Computed values

binary-encounter-Bethe (BEB) theory on G0W0 levels//ωB97X-D3(BJ) run on gaseous SbHF2, name: difluorohydridoantimony (remark: not checked against measurements) finished: total electron-impact ionization cross section at 12 eV = 0.109 Å², total electron-impact ionization cross section at 15 eV = 0.499 Å², total electron-impact ionization cross section at 20 eV = 1.79 Å², total electron-impact ionization cross section at 30 eV = 3.90 Å², total electron-impact ionization cross section at 50 eV = 5.80 Å², total electron-impact ionization cross section at 70 eV = 6.42 Å²
binary-encounter-Bethe (BEB) theory on G0W0 levels//ωB97X-D3(BJ) run on gaseous SiCl3(OSiMe3), name: trichloro(trimethylsiloxy)silane (remark: not checked against measurements) finished: total electron-impact ionization cross section at 12 eV = 0.200 Å², total electron-impact ionization cross section at 15 eV = 2.66 Å², total electron-impact ionization cross section at 20 eV = 9.05 Å², total electron-impact ionization cross section at 30 eV = 17.9 Å², total electron-impact ionization cross section at 50 eV = 25.1 Å², total electron-impact ionization cross section at 70 eV = 26.4 Å²
binary-encounter-Bethe (BEB) theory on G0W0 levels//ωB97X-D3(BJ) run on gaseous NiCl2(OMe2), name: dichloro(dimethyl ether)nickel (remark: not checked against measurements) finished: total electron-impact ionization cross section at 12 eV = 0.403 Å², total electron-impact ionization cross section at 15 eV = 2.21 Å², total electron-impact ionization cross section at 20 eV = 5.60 Å², total electron-impact ionization cross section at 30 eV = 10.8 Å², total electron-impact ionization cross section at 50 eV = 15.5 Å², total electron-impact ionization cross section at 70 eV = 16.9 Å²
binary-encounter-Bethe (BEB) theory on G0W0 levels//ωB97X-D3(BJ) run on gaseous TeO2, name: tellurium dioxide (remark: not checked against measurements) finished: total electron-impact ionization cross section at 12 eV = 0.164 Å², total electron-impact ionization cross section at 15 eV = 1.02 Å², total electron-impact ionization cross section at 20 eV = 2.68 Å², total electron-impact ionization cross section at 30 eV = 5.00 Å², total electron-impact ionization cross section at 50 eV = 7.04 Å², total electron-impact ionization cross section at 70 eV = 7.59 Å²
binary-encounter-Bethe (BEB) theory on G0W0 levels//ωB97X-D3(BJ) run on gaseous AlMe(OH)2, name: dihydroxo(methyl)aluminium (remark: not checked against measurements) finished: total electron-impact ionization cross section at 12 eV = 0.0841 Å², total electron-impact ionization cross section at 15 eV = 1.03 Å², total electron-impact ionization cross section at 20 eV = 3.22 Å², total electron-impact ionization cross section at 30 eV = 6.40 Å², total electron-impact ionization cross section at 50 eV = 9.15 Å², total electron-impact ionization cross section at 70 eV = 9.85 Å²
binary-encounter-Bethe (BEB) theory on G0W0 levels//ωB97X-D3(BJ) run on gaseous WFCl5, name: pentachlorofluorotungsten (remark: not checked against measurements) finished: total electron-impact ionization cross section at 12 eV = 0.150 Å², total electron-impact ionization cross section at 15 eV = 2.62 Å², total electron-impact ionization cross section at 20 eV = 7.97 Å², total electron-impact ionization cross section at 30 eV = 15.2 Å², total electron-impact ionization cross section at 50 eV = 21.1 Å², total electron-impact ionization cross section at 70 eV = 22.3 Å²
binary-encounter-Bethe (BEB) theory on G0W0 levels//ωB97X-D3(BJ) run on gaseous SnCl3Br, name: bromotrichlorotin (remark: not checked against measurements) finished: total electron-impact ionization cross section at 12 eV = 0.0722 Å², total electron-impact ionization cross section at 15 eV = 2.33 Å², total electron-impact ionization cross section at 20 eV = 6.84 Å², total electron-impact ionization cross section at 30 eV = 12.6 Å², total electron-impact ionization cross section at 50 eV = 16.7 Å², total electron-impact ionization cross section at 70 eV = 17.2 Å²
binary-encounter-Bethe (BEB) theory on G0W0 levels//ωB97X-D3(BJ) run on gaseous LaCl3, name: lanthanum trichloride (remark: not checked against measurements) finished: total electron-impact ionization cross section at 12 eV = 0.282 Å², total electron-impact ionization cross section at 15 eV = 3.09 Å², total electron-impact ionization cross section at 20 eV = 7.04 Å², total electron-impact ionization cross section at 30 eV = 11.8 Å², total electron-impact ionization cross section at 50 eV = 15.5 Å², total electron-impact ionization cross section at 70 eV = 15.9 Å²
binary-encounter-Bethe (BEB) theory on G0W0 levels//ωB97X-D3(BJ) run on gaseous ZnMeCl, name: chloro(methyl)zinc (remark: not checked against measurements) finished: total electron-impact ionization cross section at 12 eV = 0.225 Å², total electron-impact ionization cross section at 15 eV = 1.36 Å², total electron-impact ionization cross section at 20 eV = 3.48 Å², total electron-impact ionization cross section at 30 eV = 6.48 Å², total electron-impact ionization cross section at 50 eV = 8.96 Å², total electron-impact ionization cross section at 70 eV = 9.53 Å²
binary-encounter-Bethe (BEB) theory on G0W0 levels//ωB97X-D3(BJ) run on gaseous SiH3Br, name: bromosilane (remark: not checked against measurements) finished: total electron-impact ionization cross section at 12 eV = 0.273 Å², total electron-impact ionization cross section at 15 eV = 1.54 Å², total electron-impact ionization cross section at 20 eV = 3.88 Å², total electron-impact ionization cross section at 30 eV = 6.82 Å², total electron-impact ionization cross section at 50 eV = 8.65 Å², total electron-impact ionization cross section at 70 eV = 8.70 Å²
binary-encounter-Bethe (BEB) theory on Hartree-Fock orbitals with an ωB97M-V threshold run on gaseous OsOF2, name: difluorooxoosmium (remark: not checked against measurements) finished: total electron-impact ionization cross section at 12 eV = 0.157 Å²
binary-encounter-Bethe (BEB) theory on G0W0 levels//ωB97X-D3(BJ) run on gaseous MoF5, name: molybdenum pentafluoride (remark: not checked against measurements) finished: total electron-impact ionization cross section at 12 eV = 0.0444 Å², total electron-impact ionization cross section at 15 eV = 0.139 Å², total electron-impact ionization cross section at 20 eV = 1.40 Å², total electron-impact ionization cross section at 30 eV = 4.40 Å², total electron-impact ionization cross section at 50 eV = 7.64 Å², total electron-impact ionization cross section at 70 eV = 9.12 Å²
binary-encounter-Bethe (BEB) theory on G0W0 levels//ωB97X-D3(BJ) run on gaseous GaCl2(OtBu), name: (tert-butoxo)dichlorogallium (remark: not checked against measurements) finished: total electron-impact ionization cross section at 12 eV = 0.199 Å², total electron-impact ionization cross section at 15 eV = 2.35 Å², total electron-impact ionization cross section at 20 eV = 7.43 Å², total electron-impact ionization cross section at 30 eV = 14.6 Å², total electron-impact ionization cross section at 50 eV = 20.6 Å², total electron-impact ionization cross section at 70 eV = 21.9 Å²
binary-encounter-Bethe (BEB) theory on G0W0 levels//ωB97X-D3(BJ) run on gaseous RuF3(NH2), name: amidotrifluororuthenium (remark: not checked against measurements; a ground state's spin is unsure) finished: total electron-impact ionization cross section at 12 eV = 0.0600 Å², total electron-impact ionization cross section at 15 eV = 0.636 Å², total electron-impact ionization cross section at 20 eV = 2.70 Å², total electron-impact ionization cross section at 30 eV = 6.12 Å², total electron-impact ionization cross section at 50 eV = 9.53 Å², total electron-impact ionization cross section at 70 eV = 10.8 Å²
binary-encounter-Bethe (BEB) theory on G0W0 levels//ωB97X-D3(BJ) run on gaseous YCl3(OMe2), name: trichloro(dimethyl ether)yttrium (remark: not checked against measurements) finished: total electron-impact ionization cross section at 12 eV = 0.488 Å², total electron-impact ionization cross section at 15 eV = 3.61 Å², total electron-impact ionization cross section at 20 eV = 8.66 Å², total electron-impact ionization cross section at 30 eV = 15.6 Å², total electron-impact ionization cross section at 50 eV = 21.2 Å², total electron-impact ionization cross section at 70 eV = 22.2 Å²
binary-encounter-Bethe (BEB) theory on G0W0 levels//ωB97X-D3(BJ) run on gaseous PdF2, name: palladium difluoride (remark: not checked against measurements; a ground state's spin is unsure) finished: total electron-impact ionization cross section at 12 eV = 0.00827 Å², total electron-impact ionization cross section at 15 eV = 0.445 Å², total electron-impact ionization cross section at 20 eV = 1.96 Å², total electron-impact ionization cross section at 30 eV = 4.29 Å², total electron-impact ionization cross section at 50 eV = 6.55 Å², total electron-impact ionization cross section at 70 eV = 7.42 Å²
binary-encounter-Bethe (BEB) theory on G0W0 levels//ωB97X-D3(BJ) run on gaseous CoBr3, name: cobalt tribromide (remark: not checked against measurements) finished: total electron-impact ionization cross section at 12 eV = 0.570 Å², total electron-impact ionization cross section at 15 eV = 3.12 Å², total electron-impact ionization cross section at 20 eV = 6.84 Å², total electron-impact ionization cross section at 30 eV = 11.4 Å², total electron-impact ionization cross section at 50 eV = 14.8 Å², total electron-impact ionization cross section at 70 eV = 15.3 Å²
binary-encounter-Bethe (BEB) theory on G0W0 levels//ωB97X-D3(BJ) run on gaseous Si(O)HMe, name: hydrido(methyl)oxosilicon (remark: not checked against measurements) finished: total electron-impact ionization cross section at 12 eV = 0.173 Å², total electron-impact ionization cross section at 15 eV = 0.935 Å², total electron-impact ionization cross section at 20 eV = 2.80 Å², total electron-impact ionization cross section at 30 eV = 5.51 Å², total electron-impact ionization cross section at 50 eV = 7.74 Å², total electron-impact ionization cross section at 70 eV = 8.23 Å²
binary-encounter-Bethe (BEB) theory on G0W0 levels//ωB97X-D3(BJ) run on gaseous CoFCl, name: chlorofluorocobalt (remark: not checked against measurements) finished: total electron-impact ionization cross section at 12 eV = 0.0397 Å², total electron-impact ionization cross section at 15 eV = 0.651 Å², total electron-impact ionization cross section at 20 eV = 2.12 Å², total electron-impact ionization cross section at 30 eV = 4.30 Å², total electron-impact ionization cross section at 50 eV = 6.45 Å², total electron-impact ionization cross section at 70 eV = 7.22 Å²
binary-encounter-Bethe (BEB) theory on G0W0 levels//ωB97X-D3(BJ) run on gaseous ZnEtF, name: ethylfluorozinc (remark: not checked against measurements) finished: total electron-impact ionization cross section at 12 eV = 0.153 Å², total electron-impact ionization cross section at 15 eV = 0.856 Å², total electron-impact ionization cross section at 20 eV = 2.80 Å², total electron-impact ionization cross section at 30 eV = 5.89 Å², total electron-impact ionization cross section at 50 eV = 8.76 Å², total electron-impact ionization cross section at 70 eV = 9.68 Å²
binary-encounter-Bethe (BEB) theory on G0W0 levels//ωB97X-D3(BJ) run on gaseous SnO, name: tin monoxide (remark: not checked against measurements) finished: total electron-impact ionization cross section at 12 eV = 0.628 Å², total electron-impact ionization cross section at 15 eV = 1.59 Å², total electron-impact ionization cross section at 20 eV = 3.05 Å², total electron-impact ionization cross section at 30 eV = 4.76 Å², total electron-impact ionization cross section at 50 eV = 5.98 Å², total electron-impact ionization cross section at 70 eV = 6.14 Å²
binary-encounter-Bethe (BEB) theory on G0W0 levels//ωB97X-D3(BJ) run on gaseous IrF2(OH), name: difluoro(hydroxo)iridium (remark: not checked against measurements) finished: total electron-impact ionization cross section at 12 eV = 0.271 Å², total electron-impact ionization cross section at 15 eV = 1.02 Å², total electron-impact ionization cross section at 20 eV = 2.95 Å², total electron-impact ionization cross section at 30 eV = 6.01 Å², total electron-impact ionization cross section at 50 eV = 8.90 Å², total electron-impact ionization cross section at 70 eV = 9.91 Å²
binary-encounter-Bethe (BEB) theory on G0W0 levels//ωB97X-D3(BJ) run on gaseous As(CF3)3, name: tris(trifluoromethyl)arsine (remark: not checked against measurements) finished: total electron-impact ionization cross section at 12 eV = 0.0399 Å², total electron-impact ionization cross section at 15 eV = 0.488 Å², total electron-impact ionization cross section at 20 eV = 2.40 Å², total electron-impact ionization cross section at 30 eV = 7.67 Å², total electron-impact ionization cross section at 50 eV = 13.7 Å², total electron-impact ionization cross section at 70 eV = 16.4 Å²
binary-encounter-Bethe (BEB) theory on G0W0 levels//ωB97X-D3(BJ) run on gaseous Si(OH)(OtBu)3, name: tris(tert-butoxy)(hydroxy)silane (remark: not checked against measurements) finished: total electron-impact ionization cross section at 12 eV = 0.676 Å², total electron-impact ionization cross section at 15 eV = 4.47 Å², total electron-impact ionization cross section at 20 eV = 14.3 Å², total electron-impact ionization cross section at 30 eV = 29.0 Å², total electron-impact ionization cross section at 50 eV = 41.6 Å², total electron-impact ionization cross section at 70 eV = 44.6 Å²